Task: estimate the DFT (r2SCAN) result for InTaO3 in R-3.
Answer: volume 18 Å³/atom